[GGA-PBEsol] Mg2LaZnAs3 [P63/mmc]: calculated band gap = 0.48 eV
[r²SCAN] Ca₄Rh₂Au₂CN [I4/mmm], on the lattice of Sr4Rh2Au2CN: elastic constant C33 = 256.8 GPa, elastic constant C44 = 14.03 GPa, Poisson's ratio (Hill average) = 0.246, longitudinal speed of sound in a polycrystal = 3.723 km/s, transverse speed of sound in a polycrystal = 2.159 km/s, elastic Debye temperature = 253.2 K
[rev-vdW-DF2] FeTe₃ [P2₁/m]: density of states within about 0.2 eV of the Fermi level = 0.705 states/eV per atom
[PET-OMAD-S+D3(BJ) (machine-learned potential)] ZrPt₂S₆ [C2/m] (remark: doubtful: it relaxed to a cell whose proportions differ from the given one's by over 8%): shear modulus (Hill average) = 31.43 GPa, Young's modulus (Hill average) = 79.54 GPa, Poisson's ratio (Hill average) = 0.265
[GGA-PBEsol] SnZrO3 [Amm2], +0.5% biaxial strain in the (010) plane: hole mass (harmonic mean over directions) = 0.550 m_e, energy relative to the unstrained cell = 0.280 meV/atom, mean in-plane stress, positive in tension = 0.879 GPa
[MACE-MPA-0+D3(BJ) (machine-learned potential)] CdHgOTe [P4̄], +0.75% biaxial strain in the (001) plane: energy relative to the unstrained cell = 0.094 meV/atom, mean in-plane stress, positive in tension = 0.083 GPa
[r²SCAN] MoWRu₂Ni₄Si₁₀ [C2]: density of states within about 0.4 eV of the Fermi level = 0.343 states/eV per atom
[MACE-MPA-0 (machine-learned potential)] Cr₄Al₃ [I4/mmm], -0.8% biaxial strain in the (001) plane: energy relative to the unstrained cell = 1.424 meV/atom, mean in-plane stress, positive in tension = -2.208 GPa
[GGA-PBEsol] Ce₂Ru₂Al₂C [C2/m], -1% uniaxial strain along [100]: density of states within about 0.2 eV of the Fermi level = 1.758 states/eV per atom, spin polarisation near the Fermi level = 46.40 %, largest spin moment on one atom = 0.365 μB, energy relative to the unstrained cell = 0.268 meV/atom, uniaxial stress, positive in tension = -0.629 GPa
[SCAN] HSbTe2 [C2/m] (remark: doubtful: the gap is so narrow that the bands may be inverted): hole mass (harmonic mean over directions) = 0.497 m_e
[vdW-DF-cx] bismuthinite (bismuth sulfide), -1% uniaxial strain along [001]: calculated band gap = 1.30 eV [measured: unstrained Bi2S3 (Pnma): band gap = 1.3 eV (direct)]
[GGA-PBEsol] ScCsSe₂O₈ [P3̄m1], on the lattice of ScTlSe2O8: onset of strong absorption (10 per μm) = 4.661 eV, reflectance at 589 nm = 9.285 %, refractive index at 589 nm = 1.877, extinction coefficient at 589 nm = 0.000, refractive index at 193 nm = 1.836, extinction coefficient at 193 nm = 0.681